Simulation summary

the gas-phase reaction SnH3(SH) → SnH3 + SH was studied in CCSD(T)//PBE0-D3(BJ) (remark: not checked against measurements), where its bond dissociation enthalpy at 298 K equals 302.6 kJ/mol.